## CHCCH* → CHCC* + H* on the Mo/Si-terminated (110) surface of tetragonal MoSi2
RPBE//rev-vdW-DF2 results
remark: not checked against measurements
reaction energy for separately adsorbed reactants and products: 1.01 eV

## reaction Rh(hfac)* + O* → Rh(CF3C(O)CC(CF3)O)* + OH* on Rh(111), hfac: hexafluoroacetylacetonate
RPBE//rev-vdW-DF2 results
remark: this method puts whole depositions too far uphill
reaction energy for separately adsorbed reactants and products: 0.36 eV

## ligand-dissociation step Mo((CH3)3CN)* ⟶ Mo* + (CH3)3CN* at the Mo(110) surface
rev-vdW-DF2 results
remark: this method puts whole depositions too far uphill; a bond is so stretched that an adsorbate may be little more than its pieces; a ligand is bound by another atom than usual
reaction energy for separately adsorbed reactants and products: -0.11 eV

## pristine Ru(0001), reaction SiMe3(OMe) → C4H11OSi* + H* (by C-H scission; SiMe3(OMe) = methoxytrimethylsilane), 1.01 nm² cell
rev-vdW-DF2//r²SCAN+rVV10 results
remark: not checked against measurements
ΔE, separated reactants → adsorbed products, annealed surface: -1.46 eV

## SiH4* → SiH3* + H* on Si-terminated C54-TiSi2(111) with preadsorbed N(CH3)2 at 3.7 nm⁻², 1.36 nm² cell
r²SCAN+rVV10//rev-vdW-DF2 results
remark: not checked against measurements; an adsorbed state may be short-lived; it may split as it lands
reaction energy for separately adsorbed reactants and products: -0.39 eV

## Si(110), with one H on each top Si atom, etch step (*Si)SiF3 + F(g) → *Si• + SiF4(g) (F• breaking the last Si-Si back bond; once the site has reacted with 2 HF), 1.25 nm² cell
r²SCAN+rVV10 results
remark: not checked against measurements
reaction energy ΔE = E(separated products) − E(separated reactants): -5.24 eV
energy change from the separated reactants to the products as adsorbed, desorption not included: -5.48 eV
energy to desorb the gaseous product: 0.24 eV

## F/NH-terminated a-Si3N4 (4.3 F/nm², 4.3 NH/nm²), etch step (*N)SiF3 + H(g) → *NH + SiF3(g) (H• breaking the last Si-N back bond, from the N side; once the site has reacted with 2 HF), at a site with one Si that starts bonded to F at 1.57, F at 1.58, F at 1.58 and N at 1.67 Å, whose 1.67 Å bond breaks, 1.16 nm² cell
RPBE//r²SCAN+rVV10 results
remark: not checked against measurements; its edge-sharing tetrahedra may be unusually reactive; one patch of a glass that a learned potential made; one site of one small amorphous model; the surface is metastable, as it has a lower form
reaction energy ΔEr (free reactants → free products): -0.16 eV
energy of reaction from infinitely separated reactants to surface-bound products prior to desorption: -0.25 eV
E_des of the gaseous product: 0.09 eV

## the reaction SiH2Cl2* → SiHCl2* + H* on Si/Ti-terminated Ti5Si3(0001)
rev-vdW-DF2 results
remark: not checked against measurements; the program warned about an electronic state
reaction energy for separately adsorbed reactants and products: -1.22 eV

## pristine W(110) surface, reaction SiMe3* → SiMe2* + Me* (further dissociation; following SiMe3(NMe2) → SiMe3* + NMe2*; the grafted Si is bonded to three W of the surface), 1.13 nm² cell
rev-vdW-DF2//r²SCAN+rVV10 results
remark: not checked against measurements
reaction energy ΔE: 0.05 eV
reaction energy to the product at the most stable site found: -0.32 eV

## amorphous Al2O3 with 7.2×10¹⁴ OH/cm², reaction O-H* + MoO2Cl2 → O-MoO2Cl* + HCl at a full inhibitor layer of 1,2,4-triazole (bound by triazole + OH* → C2H2N3* + H2O; 2.7 per nm²), 1.11 nm² cell
r²SCAN+rVV10 results
remark: not checked against measurements; one patch of a glass that a learned potential made; the slab has a lower form
ΔE, separated reactants → adsorbed products: -0.64 eV
net reaction energy with reactants and products at infinite separation: -0.17 eV

## cyclo[CH2CH2CH2CH2CH](a) → cyclo[CH2CH2CH2CHCH](a) + H(a) step on an Al3Ta(110) slab with Al termination
r²SCAN+rVV10//rev-vdW-DF2 results
remark: not checked against measurements
reaction energy for separately adsorbed reactants and products: 0.81 eV

## amorphous SiO2 with 4.1×10¹⁴ OH/cm², reaction [C4H9O3P]H* + Hf(NMe2)4 → [C4H9O3P]Hf(NMe2)3* + HNMe2 (Hf(NMe2)4 = tetrakis(dimethylamido)hafnium) at a full inhibitor layer of butylphosphonic acid (bound by BuPO3H2 + OH* → PC4H10O3* + H2O; 3.4 per nm²), less one molecule per cell,, 1.45 nm² cell
r²SCAN+rVV10 results
remark: not checked against measurements; a chelated product may be lower; one patch of a glass that a learned potential made; the slab has a lower form
ΔE, separated reactants → adsorbed products: -3.06 eV
net reaction energy with reactants and products at infinite separation: -2.08 eV

## the reaction PtO(acac)* → Pt(acac)* + O* on Pt(111), acac: acetylacetonate
r²SCAN+rVV10//rev-vdW-DF2 results
remark: this method puts whole depositions too far uphill
reaction energy for separately adsorbed reactants and products: -0.05 eV

## dissociation of MoO(NH2)Cl3* into MoOCl3* and NH2* on Mo/N-terminated β-Mo2N(001)
r²SCAN+rVV10//rev-vdW-DF2 results
remark: this method puts whole depositions too far uphill
reaction energy for separately adsorbed reactants and products: -0.19 eV

## reaction Al(CH3CH(CH2)CH3)2(CH3)* → Al(CH3CH(CH2)CH3)(CH3)* + CH3CH(CH2)CH3* on Al-terminated Al3Ti(110)
RPBE//rev-vdW-DF2 results
remark: this method puts whole depositions too far uphill
reaction energy for separately adsorbed reactants and products: -0.57 eV

## the reaction SiBrCl3* → SiCl3* + Br* on Si-terminated TiSi(210) (axes b < c < a)
optB88-vdW//rev-vdW-DF2 results
remark: not checked against measurements
reaction energy for separately adsorbed reactants and products: -1.77 eV

## hydroxylated monoclinic ZrO2(-111), with 4.5 bridging OH per nm², reaction O-H* + HfCl4 → O-HfCl3* + HCl at a full inhibitor layer of butanal (bound by butanal + H* → C4H9O*; 3.0 per nm²), 1.33 nm² cell
rev-vdW-DF2//r²SCAN+rVV10 results
remark: not checked against measurements; other bonds change too
net reaction energy with reactants and products at infinite separation: -1.75 eV

## OH-covered Cu2O(100) (5.6 bridging OH per nm²), a model for native Cu oxide, reaction C3H9OSi* + H2O → C3H10OSi + OH* at a full inhibitor layer of (dimethylamino)trimethylsilane (bound by SiMe3(NMe2) + H* → SiC3H9* + C2H7N; 2.8 per nm²), 1.43 nm² cell
HSE06-D3(BJ)//r²SCAN+rVV10 results
remark: r2SCAN+rVV10 missed its lab check on layers' densities and losses
net reaction energy with reactants and products at infinite separation: 0.54 eV

## clean GaAs (110) facet, reaction Sn (adatom) + Ga (top layer) → Sn (top layer) + Ga (adatom) (an adatom's exchange into the top layer), 1.35 nm² cell
HSE06-D3(BJ)//r²SCAN+rVV10 results
remark: not checked against measurements
reaction energy ΔE: -0.12 eV

## the reaction SiCl3OC(CH3)(CHC(CH3)(O))* → acac* + SiCl3* on Co/Si-terminated CoSi(100), acac: acetylacetonate
RPBE//rev-vdW-DF2 results
remark: not checked against measurements; a lower, chelated state may have been missed
reaction energy for separately adsorbed reactants and products: -0.77 eV

## H/Si(001)-(2×1), H-covered everywhere but the reaction site, reaction PH2* + H* → PH* + H2(g) (elimination from an adsorbed fragment; the group's H leaves with the other site's H) at the two atoms of one dimer (Ge-PH2 and Ge-H), 2.36 nm² cell
rev-vdW-DF2//r²SCAN+rVV10 results
remark: not checked against measurements; the path's product lies well above the lowest
energy of reaction to the adsorbed products (desorption not included): 1.93 eV

## pristine Cu(111), reaction MeSO3H → O3SMe* + H* (by O-H scission; MeSO3H = methanesulfonic acid), 0.88 nm² cell
optB88-vdW//r²SCAN+rVV10 results
remark: not checked against measurements
ΔE, separated reactants → adsorbed products, annealed surface: -1.20 eV

## the reaction Al(C2H5)2F* → Al(C2H5)2* + F* on Al/Ir-terminated IrAl(110)
rev-vdW-DF2 results
remark: this method puts whole depositions too far uphill
reaction energy for separately adsorbed reactants and products: 0.96 eV

## H-covered Si0.75Ge0.25(001) 2×1 surface, epitaxially strained by −1.0% to match Si, reaction H(g) + H* → H2(g) (abstraction by a radical) at a surface Si atom, 2.36 nm² cell
rev-vdW-DF2//r²SCAN+rVV10 results
remark: not checked against measurements; one random arrangement of the alloy
net reaction energy including product desorption, from separated reactants to separated products: -1.28 eV
E_rxn with the gaseous product still adsorbed, relative to the separated reactants: -1.32 eV
desorption energy of the volatile product: 0.04 eV

## decomposition step of surface-bound cyclic CH2CH2CH2CHCH to cyclic CH2CH2CHCHCH plus adsorbed H on Al/Ni-terminated NiAl(110)
rev-vdW-DF2 results
remark: not checked against measurements
reaction energy for separately adsorbed reactants and products: 0.42 eV

## dissociation of adsorbed CH3CH(CH)NCHCH into adsorbed CH3C(CH)NCHCH and H on Ni/Si-terminated NiSi(010) (b < a < c setting)
rev-vdW-DF2 results
remark: not checked against measurements
reaction energy for separately adsorbed reactants and products: -0.16 eV

## dissociation of adsorbed CH3O into adsorbed CH3 and adsorbed O on the Ru/Si-terminated (110) surface of CsCl-type RuSi
r²SCAN+rVV10//rev-vdW-DF2 results
remark: not checked against measurements
reaction energy for separately adsorbed reactants and products: -0.37 eV

## reaction Al(N(CH3)2)3Cl* → Al(N(CH3)2)2Cl* + N(CH3)2* on Al-terminated θ-CuAl2(001)
r²SCAN+rVV10//rev-vdW-DF2 results
remark: this method puts whole depositions too far uphill
reaction energy for separately adsorbed reactants and products: -0.27 eV

## cleavage of adsorbed SiHOCH(CH2N(CH3)2)(CH3) into surface-bound 1-dimethylamino-2-propoxide and SiH on the silicon-terminated (111) face of NiSi2, dmap: 1-dimethylamino-2-propoxide
r²SCAN+rVV10//rev-vdW-DF2 results
remark: not checked against measurements
reaction energy for separately adsorbed reactants and products: -0.42 eV

## hydroxylated monoclinic HfO2(-111), with 2.3 terminal OH and 2.3 bridging OH per nm², reaction O-H* + O-HfBr3* → (O)2HfBr2* + HBr (later ligand exchange; following O-H* + HfBr4 → O-HfBr3* + HBr; the grafted Hf is bonded to two O and one OH of the surface), 1.31 nm² cell
HSE06-D3(BJ)//r²SCAN+rVV10 results
remark: not checked against measurements; other bonds change too
reaction energy ΔEr to the isolated products: 2.63 eV
energy of reaction to the adsorbed products (desorption not included): 1.96 eV
desorption energy of the volatile product: 0.66 eV

## the reaction SiBrI3* → SiI3* + Br* on Si-terminated Mo3Si(110)
rev-vdW-DF2 results
remark: not checked against measurements
reaction energy for separately adsorbed reactants and products: -0.38 eV

## TiN(111) fully covered by F atoms sitting where the next N layer would be, reaction F* + HfCl4 → Cl* + HfFCl3, 0.93 nm² cell
RPBE//r²SCAN+rVV10 results
remark: not checked against measurements
ΔE, separated reactants → adsorbed products: 0.06 eV
net reaction energy with reactants and products at infinite separation: -0.17 eV
ΔE_des (gaseous product): -0.23 eV